Calculated properties

MACE-MPA-0 (machine-learned potential) gives monoclinic Mn2Co2Ni5 (space group No. 12) a V/N of 11.4 Å3/atom.
r2SCAN gives rhombohedral Cs3Ag3P2 (space group No. 166) a V/N of 31.9 Å3/atom.